Calculated properties

Within HISS, the NbRh<sub>4</sub>Al<sub>5</sub>(110) surface (space group P4/mmm) (6.3 Å film) (remark: doubtful: it includes the strain energy of another functional's geometry) is found to have a surface energy σ of 2.24 J/m².
Within optB86b-vdW, W<sub>Sc</sub> in ScZrN<sub>2</sub> (space group P4/mmm) (10% W) is found to have a density of states within about 0.4 eV of the Fermi energy of 0.259 states/eV per atom.
the SrTcO<sub>3</sub>(001) surface (space group C2/m) (12.3 Å film) was studied in r²SCAN, where its vacuum work function equals 3.86 eV.
Within PET-OMat-S+D3(BJ) (machine-learned potential), Zr<sub>2</sub>Sn<sub>3</sub>Se<sub>10</sub> (space group C2/m) is found to have a G<sub>VRH</sub> of 19.12 GPa, a Hill Young's modulus E<sub>H</sub> of 48.58 GPa and a Poisson's ratio (Voigt–Reuss–Hill average) of 0.271.
Experiment gives CdGeAs2 (I-42d) a band gap of 0.53 eV. chalcopyrite CdGeAs2 (space group I-42d) was studied in HSEsol, where its computed largest energy gap near the Fermi level equals 0.356 eV and its computed HOMO-LUMO gap equals 0.356 eV.
Within MACE-MPA-0 (machine-learned potential), the (001) surface of Ca4In2O (space group I41/amd) (13.7 Å film) is found to have a surface energy σ of 0.58 J/m².
A free-standing 2D crystal of InClBr<sub>2</sub> (space group C2) (1 layer) was studied in HSEsol, where its conduction band minimum below the vacuum level equals 3.95 eV.
Within TASK, Pt<sub>3</sub>CuAl<sub>2</sub> (space group P4/mmm) is found to have a density of states within about 0.2 eV of the Fermi energy of 0.290 states/eV per atom.
PbSn<sub>2</sub>ZnS<sub>4</sub> (space group P1) was studied in GGA-PBEsol, where its atomic volume equals 24.0 A^3/atom.
In experiments on MoTe2 (P63/mmc), the ionisation energy is 4.9 eV ((0001) face, photoemission). A free-standing 2D crystal of molybdenum(IV) telluride (space group P-6m2) (1 layer) was studied in TASK, where its ionization potential (IP) equals 4.80 eV.
Within r²SCAN, C<sub>N</sub> in Ga<sub>3</sub>AlN<sub>3</sub>P (space group R3m) (1 in 12) is found to have a ΔE<sub>sub</sub> of 2.95 eV.
The (010) surface of TiMo11 (space group Cmmm) (19.9 Å film) was studied in r²SCAN, where its mean nearest-neighbor separation equals 2.686 Å, its z<sub>max</sub> − z<sub>min</sub> of the slab's atomic positions equals 17.71 Å and its shortest interatomic distance d<sub>min</sub> equals 2.616 Å.